Simulation summary

With HSE06, we obtain for CaIrPtGe2 (P4/nmm) a calculated band gap of 0.00 eV.
With HSE06, we obtain for Nb2Pd3Pt3 (Pmmm) (superlattice with 1/1 periodicity) an energy of formation of -0.71 eV/atom.
Calculations on NaPoSe2 (I41/amd) with MS2 (remark: doubtful: it includes the strain energy of another functional's geometry) yield an energy of formation of -0.58 eV/atom.
With LDA, we obtain for ordered Mg0.5Cd0.5Y3Al2 (P4/mmm) (superlattice with 1/1 periodicity) (remark: doubtful: it includes the strain energy of another functional's geometry) an energy of formation of -0.39 eV/atom.